Relaxed structures from a DFT study of In on Al's site at the Al core of the 90° Shockley partial in AlAs (F-43m)

They can include metastable forms and reference structures, such as a clean host or a free molecule. Learned potentials proposed many of the starting structures, and made any amorphous part.

The defect in the dipole's cell (Al287As288In), relaxed in r2SCAN:
576
Lattice="19.6482 -19.728 0.0167 22.0094 19.728 -0.0284 0 0 16.0645" pbc="T T T"
As 15.679 -13.556 0.01
Al 18.007 -12.733 0.01
As 10.977 -10.264 0.018
As 17.977 -10.268 0.008
As 20.341 -6.984 0.006
As 27.232 -7.003 0.001
Al 22.661 -6.16 0.002
Al 29.541 -6.219 0.022
Al 8.611 -6.123 0.017
As 8.519 -3.668 0.018
As 22.794 -3.695 0
As 29.606 -3.75 0.018
Al 3.814 -2.864 0.01
Al 1.099 0.415 0.013
Al 7.931 0.4 0.038
As 35.472 2.833 0.009
As 21.198 2.881 -0.006
Al 23.526 3.718 -0.007
Al 37.799 3.71 -0.014
Al 16.689 3.759 -0.001
As 30.649 6.119 0.038
As 16.756 6.201 0.007
As 23.636 6.175 -0.001
Al 19.051 7.003 0.001
Al 25.965 6.991 0.005
Al 32.985 6.976 0.003
As 12.158 9.419 -0.01
As 19.068 9.455 0.007
As 25.999 9.454 0.001
Al 14.458 10.214 0.029
Al 21.367 10.284 -0.003
Al 28.325 10.282 0.012
As 21.323 12.744 -0.007
As 28.299 12.746 -0.005
Al 16.72 13.48 -0.002
Al 23.631 13.568 -0.011
As 23.512 16.027 -0.024
Al 18.883 16.828 -0.023
As 3.436 -0.418 0.071
Al 30.634 3.637 0.099
As 14.43 12.661 0.075
Al 31.921 -3.021 0.231
Al 13.979 0.614 0.25
As 32.476 -0.613 0.744
Al 11.653 0.604 1.36
As 34.777 -0.62 1.749
As 21.521 -10.327 1.894
As 12.261 -3.575 1.858
As 28.853 -0.474 1.942
Al 24.376 0.433 1.933
As 10.97 2.93 1.921
As 16.974 -16.845 2.013
Al 19.29 -16.016 2.017
As 19.173 -13.558 2.016
As 26.067 -13.528 1.99
Al 14.472 -12.762 2.018
Al 21.498 -12.769 1.995
As 14.449 -10.28 2.003
As 28.341 -10.28 1.997
Al 23.793 -9.45 1.992
Al 30.655 -9.529 2.01
Al 9.825 -9.396 2.034
Al 16.78 -9.447 2
As 30.643 -7.093 2.016
As 16.856 -6.976 2.02
As 23.791 -6.991 2.009
As 9.842 -6.905 2.023
Al 26.101 -6.186 2.006
Al 12.193 -6.059 1.952
Al 19.184 -6.125 1.997
As 5.031 -3.67 2.026
As 19.326 -3.668 2.008
As 26.199 -3.722 2.001
Al 35.149 -3.052 2.018
Al 21.673 -2.85 2.002
Al 28.505 -2.934 2.016
Al 14.704 -2.814 1.985
As 22.026 -0.401 1.985
Al 17.548 0.414 2.031
Al 39.318 0.431 1.968
As 4.228 2.865 1.998
As 17.77 2.874 2.007
As 24.697 2.882 1.991
Al 34.194 3.587 2.02
Al 20.072 3.708 2.008
Al 27.062 3.685 2.002
Al 6.491 3.751 1.962
Al 13.236 3.792 1.971
As 34.143 6.083 2.002
As 13.297 6.229 2.006
As 20.18 6.167 2.009
As 27.141 6.154 2.009
Al 8.716 7.007 1.957
Al 15.604 6.986 2.015
Al 22.487 7.002 2.008
As 15.614 9.43 2.033
As 22.522 9.464 2.008
As 29.512 9.451 2.021
Al 17.908 10.252 2.016
Al 24.839 10.292 2.008
As 17.867 12.706 2.016
As 24.81 12.756 2.001
Al 20.157 13.547 2.002
Al 27.132 13.595 2.005
As 20.036 16.006 1.987
Al 22.324 16.849 1.983
As 21.986 19.303 1.985
Al 32.933 -6.312 2.124
Al 7.358 -2.792 2.059
As 15.275 -0.42 2.063
Al 4.645 0.42 2.054
Al 29.485 6.966 2.05
As 7.024 -0.345 2.179
As 31.763 2.783 2.154
As 32.89 -3.874 2.266
Al 31.081 0.412 2.478
As 11.798 -0.389 3.676
Al 11.204 -2.76 3.928
As 38.112 -0.425 3.918
Al 27.708 0.422 3.898
Al 35.732 0.411 3.887
Al 9.867 3.781 3.949
As 20.442 -16.853 4.023
Al 22.746 -16.028 4.027
As 15.656 -13.587 4.022
As 22.631 -13.571 4.021
Al 17.981 -12.77 4.022
Al 24.931 -12.746 4.014
As 10.985 -10.274 4.035
As 17.842 -10.327 4.021
As 24.886 -10.293 4.016
In 20.303 -9.454 4.018
Al 27.191 -9.499 4.009
Al 13.309 -9.399 4.014
As 27.186 -7.057 4.015
As 13.337 -6.909 3.993
As 20.347 -6.847 4.017
Al 29.501 -6.343 4.024
Al 15.698 -6.12 4.026
Al 22.683 -6.129 4.015
Al 8.685 -6.005 4.034
As 29.492 -3.922 4.009
As 36.282 -3.775 4.049
As 15.804 -3.654 4.036
As 22.801 -3.675 4.01
As 8.716 -3.49 4.038
Al 3.793 -2.873 4.024
Al 25.116 -2.864 4.005
Al 18.185 -2.842 4.023
As 3.442 -0.423 4.016
As 25.409 -0.411 3.976
Al 1.123 0.422 3.997
Al 14.094 0.391 4.037
Al 20.923 0.427 4.027
As 28.215 2.844 4.033
As 35.44 2.85 4.009
As 14.327 2.863 3.964
As 21.213 2.88 4.012
As 7.565 3.011 3.997
Al 16.623 3.688 4.006
Al 23.54 3.714 4.004
Al 37.783 3.686 3.986
As 16.723 6.147 4.02
As 9.859 6.227 3.959
As 23.65 6.178 4.011
Al 12.156 7.011 4.008
Al 19.025 6.972 4.016
Al 25.978 7.005 4.014
Al 32.988 6.964 4.019
As 12.152 9.449 4.017
As 19.055 9.43 4.019
As 26.023 9.476 4.012
Al 14.465 10.204 4.047
Al 21.355 10.269 4.015
Al 28.353 10.324 4.021
As 21.315 12.729 4.009
As 28.361 12.81 4.008
Al 16.721 13.495 4.033
Al 23.621 13.559 4.005
As 23.497 16.016 3.993
Al 18.879 16.849 3.985
As 18.582 -0.401 4.08
As 30.646 6.112 4.082
As 14.447 12.641 4.091
Al 30.622 3.631 4.15
Al 31.702 -3.047 4.27
Al 8.047 0.611 4.271
As 31.19 -0.627 4.803
Al 10.369 0.601 5.382
As 28.878 -0.619 5.78
As 34.805 -0.485 5.929
Al 39.299 0.419 5.936
As 10.981 2.934 5.936
As 16.955 -16.855 6.024
Al 19.278 -16.027 6.03
As 19.164 -13.567 6.032
As 26.064 -13.528 6.037
Al 21.492 -12.778 6.049
Al 14.506 -12.723 6.033
As 14.465 -10.253 6.03
As 28.342 -10.279 6.018
Al 23.784 -9.461 6.04
Al 30.651 -9.508 6.043
Al 9.826 -9.4 6.043
Al 16.793 -9.439 6.044
As 16.869 -6.976 6.022
As 23.776 -7.004 6.025
As 9.841 -6.909 6.038
Al 26.086 -6.216 6.025
Al 12.19 -6.059 6.022
Al 19.194 -6.127 6.042
As 26.16 -3.762 6.022
As 5.008 -3.701 6.023
As 19.335 -3.674 6.031
As 12.251 -3.572 6.023
Al 28.468 -3.04 6.006
Al 21.68 -2.856 6.023
Al 35.125 -2.949 6.039
Al 7.323 -2.809 6.029
As 22.042 -0.41 6.029
Al 24.359 0.445 6.005
As 4.218 2.87 6.024
As 17.746 2.87 6.02
As 24.682 2.892 6.02
Al 13.268 3.723 5.981
Al 20.061 3.697 6.016
Al 27.033 3.708 6.019
Al 6.491 3.751 6.03
As 13.292 6.176 6.001
As 20.173 6.159 6.022
As 27.133 6.171 6.029
As 34.19 6.161 6.027
Al 8.718 7.002 5.98
Al 15.593 6.969 6.03
Al 22.485 6.991 6.018
As 22.518 9.453 6.021
As 29.508 9.466 6.036
Al 17.908 10.236 6.028
Al 24.835 10.279 6.019
As 17.876 12.687 6.028
As 24.8 12.74 6.012
Al 20.158 13.552 6.015
Al 27.121 13.572 6.01
As 20.037 16.016 5.997
Al 22.327 16.856 5.999
As 22.002 19.315 5.973
As 21.512 -10.335 6.145
As 30.641 -7.068 6.053
Al 32.942 -6.303 6.111
Al 14.665 -2.792 6.063
As 6.75 -0.411 6.102
Al 4.477 0.41 6.062
Al 17.379 0.424 6.073
Al 34.271 3.697 6.052
Al 29.474 6.988 6.066
As 15.61 9.417 6.052
As 32.908 -3.862 6.198
As 14.996 -0.347 6.185
As 31.94 2.833 6.175
Al 32.593 0.455 6.49
As 10.223 -0.406 7.68
Al 10.838 -2.785 7.936
Al 27.944 0.421 7.915
Al 35.961 0.398 7.888
As 20.432 -16.857 8.041
As 15.678 -13.556 8.042
Al 18.007 -12.733 8.043
Al 24.929 -12.707 8.035
As 17.977 -10.268 8.04
As 24.923 -10.255 8.047
Al 27.227 -9.46 8.033
Al 13.309 -9.424 8.04
As 13.366 -6.952 8.01
As 20.341 -6.985 8.037
As 27.232 -7.003 8.035
Al 22.661 -6.159 8.035
Al 8.611 -6.123 8.05
Al 15.717 -6.145 8.032
As 36.277 -3.799 8.026
As 8.518 -3.668 8.049
As 15.852 -3.688 8.029
As 22.794 -3.695 8.032
Al 3.814 -2.864 8.041
Al 18.207 -2.851 8.041
Al 25.117 -2.864 8.024
As 18.583 -0.412 8.031
As 25.563 -0.417 7.953
As 38.263 -0.435 7.975
Al 1.099 0.415 8.045
Al 20.902 0.43 8.016
As 35.472 2.833 8.042
As 7.63 2.875 8.01
As 21.199 2.881 8.029
As 28.244 2.862 8.006
As 14.406 3.013 8.015
Al 23.526 3.718 8.026
Al 37.799 3.71 8.017
Al 9.885 3.763 7.951
Al 16.688 3.759 8.031
As 9.856 6.207 7.982
As 16.756 6.2 8.039
As 23.636 6.175 8.032
Al 12.162 6.978 8.01
Al 19.051 7.003 8.033
Al 25.965 6.991 8.038
Al 32.985 6.975 8.038
As 12.158 9.419 8.021
As 19.068 9.455 8.038
As 25.999 9.454 8.033
Al 21.367 10.284 8.029
Al 28.325 10.282 8.045
As 21.323 12.744 8.025
As 28.299 12.746 8.027
Al 16.72 13.48 8.03
Al 23.631 13.568 8.021
As 23.512 16.027 8.008
Al 18.883 16.828 8.01
Al 22.739 -16.041 8.051
As 22.644 -13.584 8.054
As 10.977 -10.264 8.059
Al 20.302 -9.449 8.069
Al 29.54 -6.219 8.055
As 29.606 -3.75 8.051
As 3.436 -0.418 8.103
Al 7.931 0.4 8.07
Al 30.634 3.637 8.133
As 30.649 6.118 8.072
Al 14.458 10.214 8.06
As 14.43 12.661 8.107
Al 31.921 -3.021 8.264
Al 13.979 0.614 8.282
As 32.476 -0.612 8.778
Al 11.653 0.603 9.391
As 34.778 -0.617 9.784
As 12.259 -3.574 9.891
As 16.976 -16.842 10.045
Al 19.292 -16.015 10.05
As 19.175 -13.557 10.048
As 26.071 -13.531 10.025
Al 21.489 -12.741 10.049
As 14.473 -10.276 10.047
As 28.35 -10.282 10.035
Al 23.765 -9.45 10.046
Al 30.662 -9.528 10.044
Al 16.811 -9.446 10.049
As 30.645 -7.092 10.048
As 23.79 -6.992 10.041
Al 19.194 -6.156 10.047
Al 26.1 -6.188 10.039
Al 12.192 -6.057 9.986
As 26.197 -3.723 10.033
Al 21.672 -2.858 10.036
Al 28.503 -2.935 10.05
Al 14.702 -2.814 10.019
As 28.852 -0.474 9.975
As 22.026 -0.407 10.019
Al 24.375 0.43 9.967
Al 39.319 0.434 10.001
As 4.232 2.858 10.036
As 10.971 2.929 9.952
As 17.769 2.877 10.041
As 24.697 2.879 10.024
Al 6.494 3.749 9.996
Al 20.071 3.709 10.041
Al 27.061 3.684 10.035
Al 13.236 3.793 10.002
As 34.148 6.086 10.036
As 13.298 6.229 10.036
As 20.179 6.167 10.042
As 27.141 6.152 10.042
Al 8.72 7.005 9.99
Al 15.605 6.987 10.046
Al 22.487 7.002 10.041
As 22.521 9.463 10.04
Al 17.909 10.252 10.047
Al 24.838 10.292 10.04
As 17.868 12.706 10.049
As 24.81 12.755 10.033
Al 20.157 13.547 10.034
Al 27.131 13.594 10.036
As 20.037 16.006 10.019
Al 22.325 16.849 10.015
As 21.986 19.303 10.017
Al 14.478 -12.757 10.052
As 21.458 -10.281 10.06
Al 9.822 -9.396 10.07
As 16.856 -6.976 10.053
As 9.841 -6.904 10.056
As 5.031 -3.671 10.058
As 19.332 -3.692 10.051
Al 35.15 -3.049 10.051
Al 7.358 -2.794 10.091
As 15.274 -0.42 10.096
Al 4.646 0.415 10.088
Al 17.546 0.418 10.068
Al 34.197 3.59 10.053
Al 29.485 6.966 10.083
As 15.615 9.431 10.063
As 29.51 9.45 10.055
Al 32.935 -6.311 10.156
As 7.026 -0.346 10.211
As 31.765 2.784 10.187
As 32.891 -3.873 10.299
Al 31.08 0.413 10.511
As 11.797 -0.388 11.707
Al 27.704 0.417 11.931
Al 35.737 0.419 11.919
Al 24.933 -12.747 12.047
As 24.892 -10.294 12.048
Al 27.195 -9.499 12.041
Al 13.315 -9.398 12.047
As 27.187 -7.058 12.047
As 20.343 -6.992 12.049
As 13.337 -6.908 12.026
Al 22.66 -6.163 12.047
As 29.492 -3.922 12.041
As 22.788 -3.702 12.043
Al 25.105 -2.879 12.038
Al 11.202 -2.759 11.96
As 3.441 -0.427 12.048
As 25.404 -0.422 12.009
As 38.114 -0.423 11.951
Al 1.124 0.421 12.03
As 14.326 2.865 11.996
As 21.212 2.878 12.044
As 35.452 2.862 12.041
As 7.569 3.008 12.029
Al 16.621 3.692 12.039
Al 23.539 3.712 12.036
Al 37.796 3.704 12.019
Al 9.87 3.779 11.982
As 9.863 6.225 11.992
As 23.649 6.176 12.043
Al 12.16 7.011 12.04
Al 19.025 6.974 12.048
Al 25.977 7.004 12.046
As 12.159 9.449 12.05
As 26.02 9.476 12.044
Al 21.355 10.269 12.047
As 21.315 12.729 12.042
As 28.36 12.809 12.04
Al 23.621 13.558 12.038
As 23.496 16.015 12.025
Al 18.88 16.851 12.018
As 20.443 -16.853 12.055
Al 22.748 -16.03 12.059
As 15.678 -13.563 12.055
As 22.634 -13.574 12.053
Al 18.007 -12.738 12.054
As 10.989 -10.272 12.067
As 17.979 -10.275 12.052
Al 20.303 -9.454 12.051
Al 29.502 -6.343 12.056
Al 15.698 -6.12 12.059
Al 8.684 -6.005 12.067
As 36.284 -3.774 12.081
As 15.804 -3.654 12.068
As 8.715 -3.491 12.071
Al 3.793 -2.877 12.057
Al 18.187 -2.848 12.055
As 18.581 -0.406 12.112
Al 14.093 0.392 12.069
Al 20.922 0.424 12.059
As 28.214 2.841 12.065
As 16.722 6.15 12.053
As 30.647 6.112 12.114
Al 32.99 6.965 12.051
As 19.054 9.43 12.051
Al 14.47 10.205 12.08
Al 28.349 10.323 12.053
As 14.449 12.642 12.123
Al 16.722 13.497 12.065
Al 30.622 3.63 12.183
Al 31.702 -3.046 12.302
Al 8.048 0.608 12.303
As 31.189 -0.626 12.836
Al 10.37 0.6 13.416
As 28.877 -0.62 13.812
As 21.449 -10.288 14.045
As 28.351 -10.281 14.045
Al 28.466 -3.041 14.038
As 34.806 -0.481 13.959
Al 24.358 0.441 14.036
Al 39.3 0.422 13.968
As 10.982 2.933 13.97
As 17.745 2.872 14.05
Al 13.269 3.724 14.014
Al 20.061 3.697 14.047
As 13.293 6.176 14.035
Al 8.722 7 14.011
As 24.8 12.74 14.044
Al 20.158 13.553 14.048
Al 27.12 13.572 14.043
As 20.037 16.016 14.029
Al 22.327 16.856 14.031
As 22.002 19.315 14.005
As 16.957 -16.851 14.057
Al 19.281 -16.025 14.062
As 19.166 -13.565 14.065
As 26.069 -13.531 14.067
Al 14.513 -12.719 14.063
Al 21.483 -12.75 14.06
As 14.489 -10.249 14.051
Al 23.756 -9.461 14.051
Al 30.657 -9.508 14.074
Al 9.823 -9.399 14.071
Al 16.825 -9.437 14.059
As 30.643 -7.067 14.085
As 16.869 -6.975 14.053
As 23.775 -7.005 14.057
As 9.84 -6.908 14.07
Al 32.944 -6.302 14.143
Al 19.204 -6.156 14.056
Al 26.085 -6.217 14.057
Al 12.189 -6.058 14.054
As 26.158 -3.764 14.055
As 5.008 -3.702 14.056
As 19.341 -3.698 14.052
As 12.249 -3.571 14.054
Al 21.679 -2.863 14.053
Al 35.125 -2.946 14.07
Al 7.323 -2.811 14.062
Al 14.663 -2.792 14.094
As 6.751 -0.413 14.135
As 22.042 -0.416 14.059
Al 4.478 0.405 14.093
Al 17.377 0.427 14.101
As 4.223 2.864 14.052
As 24.681 2.889 14.051
Al 6.494 3.748 14.061
Al 27.032 3.707 14.051
Al 34.275 3.7 14.084
As 20.173 6.159 14.054
As 27.132 6.17 14.06
As 34.196 6.164 14.058
Al 15.594 6.97 14.063
Al 22.484 6.991 14.05
Al 29.473 6.988 14.097
As 15.611 9.418 14.086
As 22.518 9.453 14.053
As 29.505 9.466 14.067
Al 17.909 10.237 14.061
Al 24.834 10.278 14.052
As 17.877 12.688 14.061
As 32.909 -3.861 14.229
As 14.994 -0.346 14.217
As 31.943 2.835 14.206
Al 32.594 0.456 14.521
As 10.223 -0.406 15.714
Al 27.943 0.421 15.947
Al 35.961 0.399 15.919
As 24.922 -10.255 16.049
Al 27.227 -9.46 16.05
Al 20.302 -9.449 16.038
As 13.366 -6.952 16.039
Al 10.838 -2.785 15.969
As 25.562 -0.417 15.985
As 38.263 -0.435 16.006
Al 20.902 0.43 16.044
As 7.63 2.875 16.043
As 28.244 2.862 16.037
As 14.406 3.014 16.048
Al 9.885 3.763 15.984
As 9.856 6.207 16.015
Al 12.162 6.978 16.044
As 20.432 -16.857 16.073
Al 22.739 -16.041 16.069
As 22.644 -13.584 16.056
Al 24.929 -12.707 16.06
Al 13.309 -9.424 16.056
Al 15.717 -6.144 16.063
As 36.277 -3.799 16.057
As 15.852 -3.688 16.058
Al 18.207 -2.851 16.056
Al 25.117 -2.864 16.057
As 18.583 -0.412 16.053
